monoclinic SrScCl5 (space group P2_1/c, monoclinic)
functional: r2SCAN meta-GGA
volume: 27.6 Å3/atom

SrPd2AuZn2 (space group Cmmm)
functional: r2SCAN meta-GGA
total magnetic moment per atom: 0.00 μ_B/atom